Computed values

At the DFT-HSE06 level, Ba2SO in P-4m2 shows an E_mix (ref. BaO and BaS, both F-43m) of 56.29 meV/atom.